Calculated properties

| Crystal | System | Theory | Remark | Emission width at 0 K (electron capture at charge +1) [eV] |
|---|---|---|---|---|
| monoclinic HfO2 | iridium replacing hafnium (IrHf), spin magnetic moments of 0 and 1 μB in charge states +1 and 0, respectively | DD-r2SCAN | the spin is unsure; a lower electronic state was found; such values missed their lab check | 0.56 |